Within r²SCAN+rVV10, Ag2GaSbTe4 (Fmm2, no. 42) is found to have a compression modulus of 35 GPa.